With r2SCAN+rVV10//rev-vdW-DF2, we obtain for SiF2I(ads) on Ti5Si3(0001) with Si/Ti termination (remark: the same calculation in rev-vdW-DF2 missed its lab check; run without spin, with rev-vdW-DF2's change with spin added; the program warned about an electronic state; some starts fell apart, so it may be short-lived) an E_form using HF, SiH4, HI and H2 gases as references of -5.65 eV.

With rev-vdW-DF2, we obtain for SiHCl2 adsorbed on Si-terminated CoSi2(111) precovered with 2.7 Me-amd per nm² (1.49 nm² cell, Me-amd: N,N'-dimethylacetamidinate) (remark: this method missed its lab check on clean surfaces; the layer has a lower arrangement that the search missed) a ΔE_form with HCl, SiH4 and H2 gases as the energy reference of -2.70 eV.

Calculations on OH adsorbed on Ir(211) precovered with 14.6 F per nm² (1.09 nm² cell) with rev-vdW-DF2 (remark: this method missed its lab check on clean surfaces; the layer rearranges into a higher form than its reference, and a lower one may exist; the layer has a lower arrangement that the search missed) yield a formation energy ΔEf with respect to gaseous H2O and H2 of 0.30 eV and a ΔE_ads relative to the clean surface (positive = weaker adsorption) of 0.98 eV.

With HSE06, we obtain for interstitial H near the interface of Al2O3 on cation-terminated In0.5Ga0.5As(001) (0.1 Å into the amorphous Al2O3 from interface 1, the upper cation-terminated (001) face of In0.5Ga0.5As against Al2O3, bonded to 1 O at charge +1, bonded to 1 O at charge -1, Fermi level at the VBM of In0.5Ga0.5As, against H2 molecules) (remark: one site in one model; the H stays a proton, with its electrons on the stack's own atoms; not checked against measurements) an E^f (q = 0) of 0.52 eV and an E^f (q = -1) of 1.34 eV.

With r2SCAN, we obtain for H interstitial near the o-HfO2(100)/a-SiO2 interface (1.8 Å into the amorphous SiO2 from interface 1, bonded to 1 O at charge +1, bonded to 1 Si at charge -1, Fermi level at the VBM of orthorhombic HfO2, against H2 molecules) (remark: one site in one model; not checked against measurements) an E^f (q = +1) of -2.52 eV and an E^f (q = -1) of 3.15 eV.

With optB88-vdW//rev-vdW-DF2, we obtain for CH2NCHCH on Al-terminated Ni2Al3(10-11) (remark: the same calculation in rev-vdW-DF2 missed its lab check) a ΔE_form with CH4, NH3 and H2 gases as the energy reference of 2.27 eV.

With RPBE//rev-vdW-DF2, we obtain for Al(acac)Cl adsorbed on Al/Cu-terminated η2-CuAl(001) (axes b < c < a) (acac: acetylacetonate) (remark: the same calculation in rev-vdW-DF2 missed its lab check) a ΔEf (vs. Al(s), CH4(g), H2O(g), HCl(g), H2(g)) of 2.79 eV.

With optB88-vdW//rev-vdW-DF2, we obtain for atomic H adsorbed on Si-terminated NiSi2(111) precovered with 5.2 H per nm² (1.15 nm² cell) (remark: the same calculation in rev-vdW-DF2 missed its lab check on clean surfaces) a reaction energy of formation from gaseous H2 of -0.24 eV and a ΔE_ads relative to the clean surface (positive = weaker adsorption) of 0.06 eV.

Calculations on Ir(CH2CCH2) adsorbed on Si-terminated IrSi(011) (axes b < a < c) carrying 16.5 preadsorbed Si per nm² (supercell area of 1.57 nm²) with optB88-vdW//rev-vdW-DF2 (remark: the same calculation in rev-vdW-DF2 missed its lab check on clean surfaces; the surface itself rearranges) yield a formation energy, ΔE_form, using solid Ir, CH4 gas and H2 gas as references of 2.31 eV and a ΔE_ads relative to the clean surface (positive = weaker adsorption) of -1.13 eV.

Calculations on interstitial Cl in amorphous In-Ga-Zn oxide (In:Ga:Zn = 1:4:1) (at a site where it rests at charge -1 as a chloride ion, with Cl bonded to Zn at 2.24 Å, Zn at 2.50 Å, Fermi level at the conduction band minimum, against ½Cl2) with HSE06 (remark: a learned potential made the glass; not checked against measurements; one site in one model) yield a defect formation energy E^f[X^q] for q = -1 of -1.73 eV.

Calculations on O interstitial in amorphous Ga-Zn-O (Ga:Zn = 1:1) (mean across sites, EF at CBM, reservoir ½O2) with HSE06 (remark: a learned potential made the glass; not checked against measurements, and a related check on crystals missed) yield a defect formation energy E^f[X^q] for q = 0 of 1.01 eV and a defect formation energy E^f[X^q] for q = -2 of -1.85 eV.

With RPBE//rev-vdW-DF2, we obtain for CH2OH on Mo(110) with 8.9 preadsorbed Cl atoms per nm² (supercell area of 1.12 nm²) (remark: the same calculation in rev-vdW-DF2 missed its lab check on clean surfaces; the layer rearranges into a higher form than its reference, and a lower one may exist) a ΔE_form with CH4, H2O and H2 gases as the energy reference of 3.42 eV and a ΔE_ads relative to the clean surface (positive = weaker adsorption) of 2.09 eV.

Calculations on Ru(acac)2 adsorbed on Al-terminated RuAl(100) precovered with 7.4 Al per nm² (1.61 nm² cell, acac: acetylacetonate) with r2SCAN+rVV10//rev-vdW-DF2 (remark: the same calculation in rev-vdW-DF2 missed its lab check on clean surfaces) yield a formation energy w.r.t. Ru(s) + CH4(g) + H2O(g) + H2(g) of 7.44 eV.

With rev-vdW-DF2, we obtain for HCO* on Rh(111) at an acac precoverage of 1.3 nm⁻² (1.57 nm² cell, acac: acetylacetonate) (remark: this method missed its lab check on clean surfaces) a ΔE_form with CH4, H2O and H2 gases as the energy reference of 1.18 eV.

With HSE06, we obtain for interstitial oxygen in amorphous indium gallium zinc oxide (In:Ga:Zn = 2:3:1) (site whose q = 0 relaxed structure is a peroxide, cation distances 2.09 Å (Ga), 2.26 Å (In) and 2.42 Å (In) for one O, 2.18 and 2.28 Å (both In) for the other, n-type limit with EF at the CBM, ½O2 reservoir) (remark: a learned potential made the glass; not checked against measurements, and a related check on crystals missed; a single hole may be bound too weakly; one site in one model; includes a lasting rearrangement of the glass; a lower form of another sort isn't counted) a defect formation energy E^f[X^q] for q = -1 of 0.18 eV.

Calculations on interstitial carbon close to the interface of nitridated SiO2 on the polar faces of 4H-SiC (1.2 Å into the amorphous SiO2 from interface 1, the Si face, (0001), of 4H-SiC against nitrided SiO2, bonded to 1 C + 1 H at charge +2, bonded to 1 C + 1 H + 2 Si at charge -2, Fermi level at the VBM of 4H-SiC, against graphite) with r2SCAN (remark: one site in one model; the defect moves or rebonds away from this site; not checked against measurements) yield an E^f (q = +1) of -0.04 eV, an E^f (q = 0) of 0.52 eV, an E^f (q = -1) of 3.23 eV and an E^f (q = -2) of 5.89 eV.